Within GAM, Zr3Ni4As2Sb2 (I-42m) is found to have a direction-averaged hole mass m_h (harmonic mean) of 0.774 m₀.
BaMgAsH (P4/nmm) was studied in r²SCAN, where its direction-averaged hole mass m_h (harmonic mean) equals 0.630 m₀.
Fr3KCl4 (Cmmm) was studied in LAK (remark: doubtful), where its direction-averaged hole mass m_h (harmonic mean) equals 1.349 m₀.
yavapaiite-type BaHfP2O8 was studied in LAK (remark: doubtful), where its direction-averaged hole mass m_h (harmonic mean) equals 2.562 m₀.
Cs2Pb2IBr5 (Cm) was studied in r²SCAN (remark: doubtful), where its direction-averaged hole mass m_h (harmonic mean) equals 0.758 m₀.
Within r²SCAN, Rb2TiBr4I2 (C2/m) (remark: doubtful) is found to have a direction-averaged hole mass m_h (harmonic mean) of 1.397 m₀.
Within r²SCAN, Ga4AlP3Sb2 (Cm) (remark: doubtful) is found to have a direction-averaged hole mass m_h (harmonic mean) of 0.187 m₀.
A sheet of Zr3S2Se4 (C2/m) (3 layers) was studied in r²SCAN+D3(BJ), where its direction-averaged hole mass m_h (harmonic mean) equals 0.213 m₀.